Simulation summary

## Ag2O4Se (#70)
MACE-MPA-0 (machine-learned potential) results
remark: doubtful: it relaxed to a cell whose proportions differ from the given one's by over 8%
formation energy: -0.61 eV/atom
measured: formation enthalpy -420.69 kJ/mol

## InTi5 (#189)
MACE-MPA-0 (machine-learned potential) results
formation energy: -0.05 eV/atom

## MgHgSe2 (Pna21)
DFT-PBEsol results
formation energy: -0.70 eV/atom

## Ba2Cu3O2Se2 (#139)
MACE-MPA-0 (machine-learned potential) results
formation energy: -1.30 eV/atom

## Hg2Zn3Se3Te2 (Cm)
DFT-PBEsol results
formation energy: -0.38 eV/atom

## Se6TaZr2 (#148)
HSE06+D3(BJ) results
remark: doubtful: it includes the strain energy of another functional's geometry
formation energy: -1.28 eV/atom

## BaO4Pb3 (#6)
SevenNet-l3i5+D3(BJ) (machine-learned potential) results
formation energy: -1.54 eV/atom

## InAl4BP6 (Cm)
MACE-MPA-0 (machine-learned potential) results
formation energy: -0.36 eV/atom